First-principles data

SrMn2F6 (P-31m), (10-11) surface, 7.0 Å film | HSE06 | mean distance to the nearest neighbour: 2.095 Å | distance between the film's outermost nuclei: 5.831 Å | shortest distance between two atoms: 2.001 Å
La₂AgCu (100) surface (#31), 9.4 Å slab | r2SCAN+SOC | density of states within about 0.2 eV of the Fermi level: 1.019 states/eV per atom
BaLaCuS₃ (#11) | MACE-MPA-0 (machine-learned potential) | lowest optical phonon at the zone centre (negative if imaginary): 47.65 cm⁻¹
Ca3CoIn3Sn2 (P-62m), neutral In-on-Ca antisite, 27-atom cell, from the pure elements | LDA (remark: doubtful: it includes the strain energy of another functional's geometry) | formation energy: 1.13 eV
HfZrTi₂N₄ (#123), Ge at the Ti position, substituted fraction x = 1/8 | r2SCAN | substitution energy: 5.57 eV
Y₃Cu₄Si₃Ge (#44) | PBEsol | theoretical band gap: 0.00 eV
Ge₃S₂I₂ (#12), freestanding sheet, 1 ML | HSE06 | ionization potential: 5.65 eV
Mo2GaC (R3m), (11-20) surface, 9.0 Å film | HSE06 (remark: doubtful: it includes the strain energy of another functional's geometry) | surface energy: 2.48 J/m2
Rh2ZnGe (Fm-3m), (110) surface, 4.2 Å film | r2SCAN | density of states within about 0.2 eV of the Fermi level: 0.516 states/eV per atom
Ti₆V₂CN₃ (#8), Pb at the Ti position (site 1 of 6), substituted fraction x = 1/18 | PBEsol | density of states within about 0.4 eV of the Fermi level: 0.649 states/eV per atom
Cu₂GaAsSe₄ (100) surface (#121), 14.2 Å slab | r2SCAN (remark: doubtful: the gap is so narrow that the bands may be crossed or inverted) | theoretical smallest direct gap: 0.168 eV
Hf2Ti2N3 (C2/m), (001) surface, 5.1 Å film | r2SCAN+rVV10+SOC | density of states within about 0.2 eV of the Fermi level: 0.749 states/eV per atom
MgTiF6 (P-31c), Bi substituting for Ti, 1 in 6 | PBEsol | net spin moment of the cell: 1 μB | largest spin moment on one atom: 0.243 μB
Cu₂Al (10-10) surface (#164), 10.7 Å slab | PBEsol | work function: 4.53 eV
Mg2Zn3Se4Te (R3m), (11-20) surface, 4.1 Å film | r2SCAN | electron affinity: 3.08 eV
Sc₂CoAs (#38), Zn at the As position, substituted fraction x = 1/6 | N12 | substitution energy: 2.42 eV
Zr₃VN₄ (#221) | v2-sregTM (remark: not the ground state) | magnetic moment: 0.30 μB/atom
AuSnSb (#61) | PET-OMAD-S (machine-learned potential) | formation energy: -0.14 eV/atom
ZrNi₂Sn (10-10) surface (#194), 3.7 Å slab | r2SCAN | density of states within about 0.2 eV of the Fermi level: 0.702 states/eV per atom
Ti3Ir2Pd (P4/mmm) | r2SCAN | volume: 15.1 Å³/atom
MgV₂HfO₆ (#146), neutral missing vanadium atom (site 1 of 2), calculated in a cell of 40 atoms | PBEsol | net spin moment of the cell: 11 μB | largest spin moment on one atom: 1.464 μB
MgYPd (#189), Mn at the Mg position, substituted fraction x = 1/9 | r2SCAN+rVV10 | density of states within about 0.4 eV of the Fermi level: 0.724 states/eV per atom | spin polarisation near the Fermi level: -2.89 % | net spin moment of the cell: 4.335 μB | largest spin moment on one atom: 4.306 μB
Zr₂CrN₃ (001) surface (#71), 9.3 Å slab | optPBE-vdW | density of states within about 0.2 eV of the Fermi level: 0.353 states/eV per atom | spin polarisation near the Fermi level: 9.38 % | largest spin moment on one atom: 2.577 μB
PbCd₂ZnSe₄ (010) surface (#8), 6.4 Å slab | HSE06 | theoretical band gap: 2.33 eV